Task: estimate the PET-OMat-S (machine-learned potential) result for the hafnium rhodium arsenide HfRh₂As₂ (P3̄m1).
Answer: volume 18 Å³ per atom